DFT results

Within GGA-PBEsol, Sr3Ir2O7 (strontium iridium oxide) [C2/m] is found to have a volume per atom of 13.2 Å³/atom.